DFT results

Q: What does PBE+D3(BJ) give for a nanosheet of InSbSeTe<sub>2</sub> (R3m, No. 160) (1 monolayer)?
A: The enthalpy of formation is -0.17 eV atom⁻¹.

Task: estimate the PET-MAD-S 1.6 (machine-learned potential) result for the (010) surface of orthorhombic ZnSiN2 (Pna21) (6.3 Å film).
Answer: surface energy γ 2.13 J/m2

Q: What does DFT (PBE) give for Fe<sub>3</sub>Ni<sub>2</sub> (C2/m, No. 12)?
A: The mean separation ⟨d⟩ between iron and its 8 closest neighbors is 2.459 Å.

Task: estimate the DFT (PBEsol) result for a neutral Zr antisite on the Hf site (Zr<sub>Hf</sub>) in a sheet of HfS<sub>2</sub>Te<sub>2</sub>Zr (36 atoms/cell) (remark: doubtful).
Answer: IP 4.63 eV

Task: estimate the DFT (LDA) result for M'-O<sub>4</sub>TaY (010) (11.1-Å-thick slab) (remark: doubtful: it includes the strain energy of another functional's geometry).
Answer: surface energy γ 1.03 J/m2

Q: What does DFT (LDA) give for a neutral O-site vacancy (V<sub>O</sub>) in α-cristobalite O<sub>2</sub>Si (P4<sub>1</sub>2<sub>1</sub>2, No. 92) (24-atom host supercell, O-rich regime)?
A: The energy of formation is 5.59 eV.

Q: What does DFT (PBE) give for thortveitite-type O<sub>7</sub>Sc<sub>2</sub>Si<sub>2</sub> (110) (10.3-Å-thick slab)?
A: The surface energy γ is 0.80 J/m2.

Q: What does DFT (PBEsol) give for Al<sub>4</sub>CuRh (I422, No. 97) (remark: doubtful)?
A: The enthalpy of formation is -0.44 eV atom⁻¹.